Calculated properties

B4P2AsSb [Pmm2], at 5 GPa by r²SCAN (remark: without LO-TO splitting) => maximum zone-center phonon frequency (no LO-TO splitting) 768 cm^-1
MoGaB4 [Immm] by PBEsol+DMFT => largest screened d-shell local moment in the paramagnetic phase 0.154 μ_B, max. instantaneous d moment 1.714 μ_B, quasiparticle mass renormalization 1.101
ZrMoSn2S8 [C2/m] by GGA-PBEsol => cell volume per atom 22.5 Å3/atom
ordered Ba0.5Ca0.5As [P-6m2] by optB88-vdW => bulk modulus B 41 GPa
MgAu2Al [P4/mmm] by HSE => elastic stiffness coefficient c13 101.6 GPa, elastic stiffness coefficient c33 129.1 GPa, elastic stiffness coefficient c44 53.67 GPa, Poisson's ratio (Voigt–Reuss–Hill average) 0.368, longitudinal sound velocity vl (polycrystalline) 3.738 km/s, polycrystalline shear wave velocity 1.706 km/s
CsYS2O8 [P-3m1] by r²SCAN+D3(BJ)-ATM => CBM effective mass 0.87 mₑ
LaSc3S4 [Pm-3m] by r²SCAN => ΔHf -2.06 eV atom⁻¹
ZrScAg2Ga2 [C2/m] by GGA-PBEsol => cell volume per atom 17.9 Å3/atom